With r²SCAN, we obtain for Na2CdSTe (space group P3m1) (+2.25% shear strain between [1-100] and [0001]) an E(ε) − E(0) of 0.623 meV atom⁻¹ and a shear stress σ_s of 0.338 GPa.

Calculations on GeSi3 (space group R3m) (+1.6% biaxial strain in the (0001) plane, other dimensions held) with r²SCAN yield an E(ε) − E(0) of 7.390 meV atom⁻¹ and a mean in-plane stress σ_∥ (positive = tensile) of 3.530 GPa.